DFT results

compound	symmetry	system	experiment	theory	remark	result
triclinic C₁₀H₁₀Cl₂HgN₆O₂	#2	at 1 gigapascals	-	r2SCAN+D3(BJ)	-	theoretical minimum vertical band gap 2.434 eV
rhombohedral LiFeO₃	#148	-	-	HSE12	-	theoretical minimum vertical band gap 2.963 eV; maximum local spin moment 2.920 Bohr magnetons
stannite Cu2CdSnS4	I-42m	+0.5% uniaxial strain along [110]	unstrained Cu2CdSnS4 (stannite, I-42m): band gap 1.24 eV (300 K, direct, average or recommended value)	SCAN	-	theoretical minimum vertical band gap 0.293 eV
tetragonal ScSbS	#129	-	-	HSE12	doubtful	theoretical minimum vertical band gap 0.604 eV
triclinic C₁₃H₁₂Cl₂N₂OZn	#2	at 2 gigapascals	-	HSE06+D3	-	theoretical minimum vertical band gap 3.023 eV
rhombohedral ordered Cd₀.₂₅Zn₀.₇₅Se₀.₇₅Te₀.₂₅	#160	-	-	HSE06	-	theoretical minimum vertical band gap 1.569 eV
orthorhombic YScGaN₃	#44	at 2.5 gigapascals	-	PBEsol	-	theoretical minimum vertical band gap 1.535 eV
C12H14Cl2N2O8	P-1	-	-	HISS	-	theoretical minimum vertical band gap 5.317 eV
LiO2Br	P42/ncm	+2.4% biaxial strain in the (001) plane, other dimensions held	-	r2SCAN-L	-	theoretical minimum vertical band gap 1.924 eV
monoclinic FePS	#14	-	-	TASK	-	theoretical minimum vertical band gap 0.969 eV
SnSe	-	2D slab, biaxially strained in plane by +1.5%	-	LDA	-	theoretical minimum vertical band gap 0.814 eV
rhombohedral InBiSe₂	#160	-	-	HSE06	-	theoretical minimum vertical band gap 0.618 eV; orientationally averaged effective hole mass (harmonic average) 0.267 m_0